## Au$_{4}$InSnBi$_{2}$ (space group Imma, orthorhombic)
r2SCAN results
DOS at E$_{F}$: 0.42 per eV per atom

## V$_{2}$FeRu$_{3}$ (space group P4/mmm, tetragonal)
r2SCAN results
DOS at E$_{F}$: 0.77 per eV per atom

## Ti$_{2}$InS (space group R3m, rhombohedral)
r2SCAN results
DOS at E$_{F}$: 0.81 per eV per atom

## ScCo$_{2}$ZnGe$_{2}$ (space group P$\bar{3}$m1, trigonal)
r2SCAN results
DOS at E$_{F}$: 0.54 per eV per atom